Calculated properties

We ran HSE06 on Sc5GaN6 (space group P2/m) and found that its calculated smallest direct gap is 1.353 eV.
When CaSb2S4 (space group R-3m) is calculated with LDA+SOC (remark: doubtful: it includes the strain energy of another functional's geometry), the energy of formation is -0.86 eV/atom.